Simulation summary

TiAl/BAs (001) stack / r2SCAN / interface energy per unit area: 0.941 J m⁻²